Q: What does transition-state theory on ωB97M-V//PBE0-D3(BJ) give for the gas-phase reaction Ge(nPr)Cl3 → GeHCl3 + propene (remark: not checked against measurements)?
A: The decadic logarithm of k∞ in s⁻¹ at a temperature of 200 °C is -23.4, the decadic logarithm of k∞ in s⁻¹ at a temperature of 300 °C is -17.0 and the decadic logarithm of k∞ in s⁻¹ at a temperature of 400 °C is -12.4.

Q: What does transition-state theory on CCSD(T)//PBE0-D3(BJ) give for the gas-phase reaction TaCl4(NEt2) → TaHCl4 + EtN=CHMe (remark: not checked against measurements; the saddle lies below the separated products)?
A: The decadic logarithm of k∞ in s⁻¹ at a temperature of 200 °C is -6.9, the decadic logarithm of k∞ in s⁻¹ at a temperature of 300 °C is -3.3 and the decadic logarithm of k∞ in s⁻¹ at a temperature of 400 °C is -0.8.

Q: What does transition-state theory on PBE0-D3(BJ) give for the gas-phase reaction Ti(NMe2)4 → TiH(NMe2)3 + MeN=CH2 (remark: not checked against measurements)?
A: The decadic logarithm of k∞ in s⁻¹ at a temperature of 200 °C is -10.1, the decadic logarithm of k∞ in s⁻¹ at a temperature of 300 °C is -6.0 and the decadic logarithm of k∞ in s⁻¹ at a temperature of 400 °C is -3.1.

Q: What does transition-state theory on r2SCAN-D4//PBE0-D3(BJ) give for the gas-phase reaction ZnCl(NEt2) → ZnHCl + EtN=CHMe (remark: not checked against measurements)?
A: The decadic logarithm of k∞ in s⁻¹ at a temperature of 200 °C is -5.1, the decadic logarithm of k∞ in s⁻¹ at a temperature of 300 °C is -1.8 and the decadic logarithm of k∞ in s⁻¹ at a temperature of 400 °C is 0.5.

Q: What does transition-state theory on ωB97M(2)//PBE0-D3(BJ) give for the gas-phase reaction AlH2(NHMe) → AlH3 + HN=CH2 (remark: not checked against measurements; the saddle lies below the separated products)?
A: The decadic logarithm of k∞ in s⁻¹ at a temperature of 200 °C is -5.7, the decadic logarithm of k∞ in s⁻¹ at a temperature of 300 °C is -2.4 and the decadic logarithm of k∞ in s⁻¹ at a temperature of 400 °C is -0.1.

Q: What does transition-state theory on CCSD(T)//PBE0-D3(BJ) give for the gas-phase reaction Sr(OEt)2 → Sr(OH)(OEt) + C2H4 (remark: not checked against measurements)?
A: The decadic logarithm of k∞ in s⁻¹ at a temperature of 200 °C is -15.1, the decadic logarithm of k∞ in s⁻¹ at a temperature of 300 °C is -10.2 and the decadic logarithm of k∞ in s⁻¹ at a temperature of 400 °C is -6.7.

Task: estimate the transition-state theory on ωB97M-V//PBE0-D3(BJ) result for the gas-phase reaction Mo(OMe)6 → MoH(OMe)5 + HCHO (remark: not checked against measurements).
Answer: decadic logarithm of k∞ in s⁻¹ at a temperature of 200 °C -9.8, decadic logarithm of k∞ in s⁻¹ at a temperature of 300 °C -5.8 and decadic logarithm of k∞ in s⁻¹ at a temperature of 400 °C -2.9

Task: estimate the transition-state theory on CCSD(T)//PBE0-D3(BJ) result for the gas-phase reaction Hf(nPr)(OMe)3 → HfH(OMe)3 + propene (remark: not checked against measurements).
Answer: decadic logarithm of k∞ in s⁻¹ at a temperature of 200 °C -3.1, decadic logarithm of k∞ in s⁻¹ at a temperature of 300 °C -0.3 and decadic logarithm of k∞ in s⁻¹ at a temperature of 400 °C 1.8

Q: What does transition-state theory on CCSD(T)//PBE0-D3(BJ) give for the gas-phase reaction Cd(NEt2)2 → Cd(NHEt)(NEt2) + C2H4 (remark: not checked against measurements; a lower saddle may have been missed)?
A: The decadic logarithm of k∞ in s⁻¹ at a temperature of 200 °C is -14.5, the decadic logarithm of k∞ in s⁻¹ at a temperature of 300 °C is -9.6 and the decadic logarithm of k∞ in s⁻¹ at a temperature of 400 °C is -6.1.

Task: estimate the transition-state theory on ωB97M(2)//PBE0-D3(BJ) result for the gas-phase reaction InH2(OMe) → InH3 + HCHO (remark: not checked against measurements).
Answer: decadic logarithm of k∞ in s⁻¹ at a temperature of 200 °C -1.2, decadic logarithm of k∞ in s⁻¹ at a temperature of 300 °C 1.3 and decadic logarithm of k∞ in s⁻¹ at a temperature of 400 °C 3.1

Task: estimate the transition-state theory on PBE0-D3(BJ) result for the gas-phase reaction AlMe2(NHiPr) → AlHMe2 + HN=CMe2 (remark: not checked against measurements; the saddle lies below the separated products).
Answer: decadic logarithm of k∞ in s⁻¹ at a temperature of 200 °C -1.7, decadic logarithm of k∞ in s⁻¹ at a temperature of 300 °C 0.9 and decadic logarithm of k∞ in s⁻¹ at a temperature of 400 °C 2.8

Task: estimate the transition-state theory on ωB97M-V//PBE0-D3(BJ) result for the gas-phase reaction SiH3(iPr) → SiH4 + propene (remark: not checked against measurements).
Answer: decadic logarithm of k∞ in s⁻¹ at a temperature of 200 °C -23.7, decadic logarithm of k∞ in s⁻¹ at a temperature of 300 °C -17.3 and decadic logarithm of k∞ in s⁻¹ at a temperature of 400 °C -12.8

Q: What does transition-state theory on CCSD(T)//PBE0-D3(BJ) give for the gas-phase reaction In(OiPr)3 → InH(OiPr)2 + Me2CO (remark: not checked against measurements)?
A: The decadic logarithm of k∞ in s⁻¹ at a temperature of 200 °C is -0.1, the decadic logarithm of k∞ in s⁻¹ at a temperature of 300 °C is 2.4 and the decadic logarithm of k∞ in s⁻¹ at a temperature of 400 °C is 4.2.

Task: estimate the transition-state theory on CCSD(T)//PBE0-D3(BJ) result for the gas-phase reaction Mg(OMe)2 → MgH(OMe) + HCHO (remark: not checked against measurements; the saddle lies below the separated products).
Answer: decadic logarithm of k∞ in s⁻¹ at a temperature of 200 °C -4.3, decadic logarithm of k∞ in s⁻¹ at a temperature of 300 °C -1.0 and decadic logarithm of k∞ in s⁻¹ at a temperature of 400 °C 1.4

Task: estimate the transition-state theory on ωB97M-V//PBE0-D3(BJ) result for the gas-phase reaction W(OEt)5 → WH(OEt)4 + MeCHO (remark: not checked against measurements; the saddle lies below the separated products).
Answer: decadic logarithm of k∞ in s⁻¹ at a temperature of 200 °C -5.3, decadic logarithm of k∞ in s⁻¹ at a temperature of 300 °C -2.0 and decadic logarithm of k∞ in s⁻¹ at a temperature of 400 °C 0.2

Q: What does transition-state theory on CCSD(T)//PBE0-D3(BJ) give for the gas-phase reaction InMe2(vinyl) → InHMe2 + C2H2 (remark: not checked against measurements)?
A: The decadic logarithm of k∞ in s⁻¹ at a temperature of 200 °C is -11.1, the decadic logarithm of k∞ in s⁻¹ at a temperature of 300 °C is -6.9 and the decadic logarithm of k∞ in s⁻¹ at a temperature of 400 °C is -3.8.

Task: estimate the transition-state theory on ωB97M-V//PBE0-D3(BJ) result for the gas-phase reaction Ca(OiPr)2 → Ca(OH)(OiPr) + propene (remark: not checked against measurements).
Answer: decadic logarithm of k∞ in s⁻¹ at a temperature of 200 °C -16.2, decadic logarithm of k∞ in s⁻¹ at a temperature of 300 °C -11.0 and decadic logarithm of k∞ in s⁻¹ at a temperature of 400 °C -7.4

Task: estimate the transition-state theory on ωB97M(2)//PBE0-D3(BJ) result for the gas-phase reaction AlH2(OiPr) → AlH3 + Me2CO (remark: not checked against measurements; the saddle lies below the separated products).
Answer: decadic logarithm of k∞ in s⁻¹ at a temperature of 200 °C -2.6, decadic logarithm of k∞ in s⁻¹ at a temperature of 300 °C 0.9 and decadic logarithm of k∞ in s⁻¹ at a temperature of 400 °C 2.7

Q: What does transition-state theory on ωB97M(2)//ωB97M-V give for the gas-phase reaction BH2(vinyl) → BH3 + C2H2 (remark: not checked against measurements; the saddle lies below the separated products)?
A: The decadic logarithm of k∞ in s⁻¹ at a temperature of 200 °C is -6.6, the decadic logarithm of k∞ in s⁻¹ at a temperature of 300 °C is -3.1 and the decadic logarithm of k∞ in s⁻¹ at a temperature of 400 °C is -0.7.

Task: estimate the transition-state theory on ωB97M-V//PBE0-D3(BJ) result for the gas-phase reaction Ti(NMe2)(OMe)3 → TiH(OMe)3 + MeN=CH2 (remark: not checked against measurements).
Answer: decadic logarithm of k∞ in s⁻¹ at a temperature of 200 °C -8.2, decadic logarithm of k∞ in s⁻¹ at a temperature of 300 °C -4.5 and decadic logarithm of k∞ in s⁻¹ at a temperature of 400 °C -1.9

Q: What does transition-state theory on PBE0-D3(BJ) give for the gas-phase reaction ZnCl(NiPr2) → ZnCl(NHiPr) + propene (remark: not checked against measurements)?
A: The decadic logarithm of k∞ in s⁻¹ at a temperature of 200 °C is -15.8, the decadic logarithm of k∞ in s⁻¹ at a temperature of 300 °C is -10.7 and the decadic logarithm of k∞ in s⁻¹ at a temperature of 400 °C is -7.2.

Q: What does transition-state theory on r2SCAN-D4//PBE0-D3(BJ) give for the gas-phase reaction Mo(NtBu)2H(NMe2) → Mo(NtBu)2 + HNMe2 (remark: not checked against measurements; the saddle lies below the separated products; a ground state's spin is unsure; the products need a change of spin)?
A: The decadic logarithm of k∞ in s⁻¹ at a temperature of 200 °C is -11.3, the decadic logarithm of k∞ in s⁻¹ at a temperature of 300 °C is -5.9 and the decadic logarithm of k∞ in s⁻¹ at a temperature of 400 °C is -2.2.

Task: estimate the transition-state theory on r2SCAN-D4//PBE0-D3(BJ) result for the gas-phase reaction Ta(iBu)Cl4 → TaHCl4 + Me2C=CH2 (remark: not checked against measurements; the saddle lies below the separated products).
Answer: decadic logarithm of k∞ in s⁻¹ at a temperature of 200 °C 3.4, decadic logarithm of k∞ in s⁻¹ at a temperature of 300 °C 5.0 and decadic logarithm of k∞ in s⁻¹ at a temperature of 400 °C 6.2

Task: estimate the transition-state theory on r2SCAN-D4//PBE0-D3(BJ) result for the gas-phase reaction BiH2(CF3) → BiH + CHF3 (remark: not checked against measurements; the products need a change of spin).
Answer: decadic logarithm of k∞ in s⁻¹ at a temperature of 200 °C -4.1, decadic logarithm of k∞ in s⁻¹ at a temperature of 300 °C -1.1 and decadic logarithm of k∞ in s⁻¹ at a temperature of 400 °C 1.1

Q: What does transition-state theory on PBE0-D3(BJ) give for the gas-phase reaction Sc(OEt)3 → Sc(OH)(OEt)2 + C2H4 (remark: not checked against measurements)?
A: The decadic logarithm of k∞ in s⁻¹ at a temperature of 200 °C is -17.2, the decadic logarithm of k∞ in s⁻¹ at a temperature of 300 °C is -11.8 and the decadic logarithm of k∞ in s⁻¹ at a temperature of 400 °C is -8.1.

Task: estimate the transition-state theory on r2SCAN-D4//PBE0-D3(BJ) result for the gas-phase reaction AlH2(iPr) → AlH + C3H8 (remark: not checked against measurements).
Answer: decadic logarithm of k∞ in s⁻¹ at a temperature of 200 °C -9.9, decadic logarithm of k∞ in s⁻¹ at a temperature of 300 °C -6.0 and decadic logarithm of k∞ in s⁻¹ at a temperature of 400 °C -3.2

Q: What does transition-state theory on ωB97M(2)//ωB97M-V give for the gas-phase reaction MoO(OiPr)4 → Mo(O)H(OiPr)3 + Me2CO (remark: not checked against measurements)?
A: The decadic logarithm of k∞ in s⁻¹ at a temperature of 200 °C is -4.6, the decadic logarithm of k∞ in s⁻¹ at a temperature of 300 °C is -1.4 and the decadic logarithm of k∞ in s⁻¹ at a temperature of 400 °C is 0.8.

Task: estimate the transition-state theory on r2SCAN-D4//PBE0-D3(BJ) result for the gas-phase reaction Zr(OiPr)4 → Zr(OH)(OiPr)3 + propene (remark: not checked against measurements).
Answer: decadic logarithm of k∞ in s⁻¹ at a temperature of 200 °C -13.9, decadic logarithm of k∞ in s⁻¹ at a temperature of 300 °C -9.0 and decadic logarithm of k∞ in s⁻¹ at a temperature of 400 °C -5.6

Q: What does transition-state theory on PBE0-D3(BJ) give for the gas-phase reaction BCl2(NHMe) → BHCl2 + HN=CH2 (remark: not checked against measurements)?
A: The decadic logarithm of k∞ in s⁻¹ at a temperature of 200 °C is -17.3, the decadic logarithm of k∞ in s⁻¹ at a temperature of 300 °C is -12.0 and the decadic logarithm of k∞ in s⁻¹ at a temperature of 400 °C is -8.3.

Task: estimate the transition-state theory on CCSD(T)//PBE0-D3(BJ) result for the gas-phase reaction IrHCl2 → IrCl + HCl (remark: not checked against measurements; the saddle lies below the separated products; spin-orbit coupling is treated only roughly; the program warned about an electronic state).
Answer: decadic logarithm of k∞ in s⁻¹ at a temperature of 200 °C -6.8, decadic logarithm of k∞ in s⁻¹ at a temperature of 300 °C -2.8 and decadic logarithm of k∞ in s⁻¹ at a temperature of 400 °C 0.0

Q: What does transition-state theory on CCSD(T)//PBE0-D3(BJ) give for the gas-phase reaction PH2(iBu) → PH + isobutane (remark: not checked against measurements; the products need a change of spin)?
A: The decadic logarithm of k∞ in s⁻¹ at a temperature of 200 °C is -14.8, the decadic logarithm of k∞ in s⁻¹ at a temperature of 300 °C is -9.8 and the decadic logarithm of k∞ in s⁻¹ at a temperature of 400 °C is -6.3.

Q: What does transition-state theory on PBE0-D3(BJ) give for the gas-phase reaction BiH2(NHMe) → BiH3 + HN=CH2 (remark: not checked against measurements)?
A: The decadic logarithm of k∞ in s⁻¹ at a temperature of 200 °C is -17.9, the decadic logarithm of k∞ in s⁻¹ at a temperature of 300 °C is -12.5 and the decadic logarithm of k∞ in s⁻¹ at a temperature of 400 °C is -8.6.